the gas-phase dissociative ionization e⁻ + InMe2(OPh) → InMe2⁺ + OPh + 2 e⁻ | ωB97M-V//ωB97X-D3(BJ) (remark: not checked against measurements) | thermochemical threshold energy at 0 K: 8.70 eV
gas-phase ion-pair formation e⁻ + Ir(iPr-amd)(CO) → Ir(CO)⁻ + iPr-amd⁺ (rearranged) + e⁻, iPr-amd: N,N'-diisopropylacetamidinato | r2SCAN-D4//ωB97X-D3(BJ) (remark: not checked against measurements) | thermochemical threshold energy at 0 K: 8.06 eV
I⁻ production by DEA to gas-phase ZnFI with ZnF as the neutral fragment | CCSD(T)//ωB97X-D3(BJ) (remark: not checked against measurements) | thermochemical threshold energy at 0 K: 0.33 eV
the gas-phase ion-pair formation e⁻ + AsH2Cl → AsH2⁺ + Cl⁻ + e⁻ | B2GP-PLYP-D3(BJ)//ωB97X-D3(BJ) (remark: not checked against measurements) | thermochemical threshold energy at 0 K: 8.90 eV
dissociative ionization of gaseous SnHCl into SnH + Cl⁺ + 2 e⁻ by electron impact | CCSD(T)//ωB97X-D3(BJ) (remark: not checked against measurements) | thermochemical threshold energy at 0 K: 16.71 eV
gas-phase dissociative ionization e⁻ + TaF5(NHMe2) → TaF4(NHMe2)⁺ + F + 2 e⁻ | ωB97M-V//ωB97X-D3(BJ) (remark: not checked against measurements) | thermochemical threshold energy at 0 K: 12.55 eV
dissociative ionization of gaseous SiH(NH₂)₃ into Si(NH₂)₃ + H⁺ + 2 e⁻ by electron impact | CCSD(T)//ωB97X-D3(BJ) (remark: not checked against measurements) | thermochemical threshold energy at 0 K: 17.68 eV
reaction SnHI₃(g) + e⁻ → SnHI₂⁻(g) + I(g) | ωB97M-V//ωB97X-D3(BJ) (remark: not checked against measurements) | thermochemical threshold energy at 0 K: -0.95 eV